Simulation summary

[r2SCAN-L] Mo4SSe6Te (P3m1), neutral Te interstitial, 48-atom cell, from the pure elements (remark: doubtful: it includes the strain energy of another functional's geometry): formation energy E_f = 3.44 eV
[r2SCAN meta-GGA] MgZrGa6 (P4/mmm), neutral Mg monovacancy, 32-atom cell, from the pure elements (remark: doubtful): formation energy E_f = 0.15 eV
[optB88-vdW] TaWSSe3 (P3m1), neutral W monovacancy (next to 6 Se), 36-atom cell, from the pure elements (remark: doubtful: it includes the strain energy of another functional's geometry): formation energy E_f = 4.59 eV
[HSE06 hybrid DFT] NbIrNi4 (F-43m), neutral antisite Ni on the Ir sublattice, 24-atom cell, from the pure elements (remark: doubtful: it includes the strain energy of another functional's geometry): formation energy E_f = 0.69 eV
[optPBE-vdW] MgAuF5 (P-1), neutral antisite Au on the Mg sublattice, 28-atom cell, from the pure elements (remark: doubtful: it includes the strain energy of another functional's geometry): formation energy E_f = 9.10 eV
[r2SCAN meta-GGA] TiMo3Te8 (Pmm2), neutral Mo monovacancy (site 2 of 3), 24-atom cell, from the pure elements (remark: doubtful: it includes the strain energy of another functional's geometry): formation energy E_f = 3.26 eV
[r2SCAN meta-GGA] ZnV2O6 (Amm2), neutral O monovacancy (2-fold site), 36-atom cell, from the pure elements: formation energy E_f = 4.56 eV
[HSE06 hybrid DFT] LaZrTaN3 (P21/m), neutral La vacancy, 24-atom cell, from the pure elements (remark: doubtful: it includes the strain energy of another functional's geometry): formation energy E_f = 3.76 eV
[WC] La2ZrRh4Sb3 (P-4m2), neutral Sb vacancy (4-fold site), 30-atom cell, from the pure elements (remark: doubtful: it includes the strain energy of another functional's geometry): formation energy E_f = 4.01 eV
[HSE06 hybrid DFT] AgAlGeS4 (I-4), neutral S monovacancy, 35-atom cell, from the pure elements (remark: doubtful: it includes the strain energy of another functional's geometry): formation energy E_f = 2.27 eV
[r2SCAN meta-GGA] TiNi5As (P4/mmm), neutral Ti monovacancy, 28-atom cell, from the pure elements: formation energy E_f = 3.09 eV
[rVV10] InGa6Sb7 (P1), neutral Sb vacancy (site 2 of 7), 28-atom cell, from the pure elements (remark: doubtful: it includes the strain energy of another functional's geometry): formation energy E_f = 1.36 eV
[GAM] In3Ga3AsSb5 (P3m1), neutral In monovacancy (site 3 of 3), 36-atom cell, from the pure elements: formation energy E_f = 1.62 eV
[r2SCAN+D3(BJ)-ATM] ordered In0.75Al0.25N (Pmn2_1), neutral N monovacancy (site 1 of 4), 32-atom cell, from the pure elements: formation energy E_f = 1.88 eV
[r2SCAN+D3(BJ)] SbSBr (Pnma), neutral antisite S on the Sb sublattice, 24-atom cell, from the pure elements: formation energy E_f = 2.17 eV
[r2SCAN meta-GGA] La2Pd4NiSb3 (P-4m2), neutral antisite Ni on the Sb sublattice (5-fold site), 30-atom cell, from the pure elements: formation energy E_f = 2.67 eV
[DFT-LDA] Si3Ge2Sn (P1), neutral Ge vacancy (next to 2 Ge and 2 Si), 48-atom cell, from the pure elements (remark: doubtful: it includes the strain energy of another functional's geometry): formation energy E_f = 1.39 eV
[HSE06 hybrid DFT] Ga2Al3P3Sb2 (Imm2), neutral Sb vacancy, 30-atom cell, from the pure elements (remark: doubtful: it includes the strain energy of another functional's geometry): formation energy E_f = 3.35 eV
[optB88-vdW] Sc2SnAs (R-3m), neutral antisite Sc on the Sn sublattice, 28-atom cell, from the pure elements (remark: doubtful: it includes the strain energy of another functional's geometry): formation energy E_f = 2.12 eV
[r2SCAN meta-GGA] Mg2V2O7 (C2/c), neutral V vacancy, 44-atom cell, from the pure elements: formation energy E_f = 12.58 eV
[HSE06 hybrid DFT] Nb3V8Al (P3m1), neutral antisite Al on the Nb sublattice (next to 4 Nb and 12 V), 36-atom cell, from the pure elements (remark: doubtful: it includes the strain energy of another functional's geometry): formation energy E_f = 0.29 eV
[DFT (PBEsol)] MgTiTa2O8 (C2), neutral O monovacancy (next to 1 Ta and 1 Ti), 24-atom cell, from the pure elements: formation energy E_f = 5.23 eV
[HSE06 hybrid DFT] CsSbCl6 (R-3), neutral Cl monovacancy, 32-atom cell, from the pure elements (remark: doubtful: it includes the strain energy of another functional's geometry): formation energy E_f = 1.28 eV
[DFT (PBEsol)] MgCd5Se2Te4 (P3m1), neutral Se monovacancy (site 1 of 2), 36-atom cell, from the pure elements: formation energy E_f = 2.83 eV
[r2SCAN+SOC] CaScSe2 (P4/nmm), neutral antisite Sc on the Se sublattice (next to 1 Ca and 5 Sc), 32-atom cell, from the pure elements (remark: doubtful: it includes the strain energy of another functional's geometry): formation energy E_f = 6.93 eV
[DFT (PBEsol)] Sc2Co3Pt (R-3m), neutral O interstitial, 24-atom cell, from the pure elements: formation energy E_f = -2.30 eV
[DFT (PBEsol)] Pb3Zr2TiO9 (P3m1), neutral O monovacancy (next to 1 Ti and 1 Zr), 30-atom cell, from the pure elements: formation energy E_f = 4.78 eV
[DFT (PBEsol)] LaPd4B (P6/mmm), neutral Pd monovacancy (6-fold site), 36-atom cell, from the pure elements: formation energy E_f = 1.63 eV
[HSE06 hybrid DFT] Ag5In2Sn (Pmmm), neutral Ag monovacancy (site 2 of 4), 32-atom cell, from the pure elements (remark: doubtful: it includes the strain energy of another functional's geometry): formation energy E_f = 0.17 eV
[r2SCAN+D3(BJ)] Zn7S5SeTe (R3m), neutral S vacancy (site 5 of 5), 42-atom cell, from the pure elements (remark: doubtful: it includes the strain energy of another functional's geometry): formation energy E_f = 4.36 eV
[r2SCAN meta-GGA] Ge2Si9C (Cm), neutral antisite Ge on the Si sublattice (site 1 of 5), 48-atom cell, from the pure elements: formation energy E_f = 0.24 eV
[PET-OMat-S (machine-learned potential)] Rb2ThCl2I4 (C2/m), neutral Rb monovacancy, 36-atom cell, from the pure elements: formation energy E_f = 2.99 eV